First-principles data

| crystal | space group | functional | remark | result |
|---|---|---|---|---|
| C$_4$H$_9$N | P2$_1$/c, no. 14 | rVV10 | doubtful | hole conductivity effective mass (directional harmonic mean) 3.077 m₀ |
| Ca2FePbO6 | I4/m | DFT-PBEsol | not the ground state | heat of formation -1.85 eV atom⁻¹ |